Computed values

Crystal  System  Theory  Remark  Anharmonicity-corrected wavenumber (Morse model) [1/cm]
hydroxylated (101) face of α-cristobalite SiO2 with 4.9 OH nm⁻² present as single silanols  band of the O-H stretch of hydrogen-bonded OH bonded to Si (mixed with the O-H stretch of hydrogen-bonded OH bonded to Ge; the lower in wavenumber of 2 such; one mode per cell) at the reacting site before the step Ge-O-H* + HfCl4 → Ge-O-HfCl3* + HCl (earlier: GeCl4 binds at O-H and loses Cl as HCl, then H2O replaces the grafted group's Cl with OH, releasing HCl (three times)), computational cell 1.6 nm² in area  r2SCAN+rVV10  such values missed their lab check in r2SCAN+rVV10; rough for a hydrogen-bonded group  3204
β-Si3N4(10-10) with 4.5 NH2 and 4.5 NH per nm²  band of the antisymmetric N-H stretch of weakly hydrogen-bonded NH2 bonded to Si (one mode per cell) at the reacting site after the step N-H* + Hf(NMe2)4 → N-Hf(NMe2)3* + HNMe2, 1.3 nm² cell  r2SCAN+rVV10  such values missed their lab check in r2SCAN+rVV10; the product may have lower forms; rough for a hydrogen-bonded group  3360